DFT results

Task: estimate the r2SCAN+rVV10 result for Tl3GdS3 (P21/m).
Answer: effective electron mass in the b direction 0.24 m_0, conduction-band effective mass at 14° from the normal to the (001) plane 0.29 m_0 and electron effective mass in a direction tilted 14 degrees from the a axis 0.59 m_0

Q: What does r²SCAN give for Ag₃F₂O (C2/m, no. 12)?
A: The electron effective mass along a direction 5° from [101] is 0.59 m_0, the electron effective mass along a direction 4° from [101̄] is 1.3 m_0 and the effective electron mass in the b direction is 1.8 m_0.

Task: estimate the r²SCAN result for CaBi2Ta2O9 (Cmc21).
Answer: electron mass parallel to the c-axis 0.52 m_0 and effective electron mass in the b direction 0.69 m_0

Task: estimate the r²SCAN result for Ag₂HO₁₄P₄Rb₃ (P1̄, no. 2).
Answer: a-axis electron effective mass 1.0 m_0

Task: estimate the r2SCAN+rVV10 result for Hf₂MnNa₂Te₆ (C2/m, no. 12).
Answer: effective electron mass in the b direction 0.38 m_0, effective mass of conduction electrons along a direction inclined 6° to the reciprocal lattice vector a* 0.74 m_0 and electron effective mass along a direction 6° from [001] 2.5 m_0

Task: estimate the r2SCAN+rVV10 result for C₁₂H₁₄Cl₂N₂Zn (C2/c, no. 15).
Answer: effective electron mass in the b direction 2.3 m_0, electron effective mass in a direction tilted 9 degrees from the a axis 3.6 m_0 and conduction-band effective mass at 9° from the normal to the (001) plane 9.9 m_0

Q: What does r²SCAN give for GaHfO₆Sb (P4₂nm, no. 102)?
A: The ab-plane effective electron mass is 0.39 m_0 and the electron mass parallel to the c-axis is 0.35 m_0.

Q: What does r2SCAN+rVV10 give for Br₅InSn₂ (I4/mcm, no. 140)?
A: The ab-plane effective electron mass is 0.31 m_0.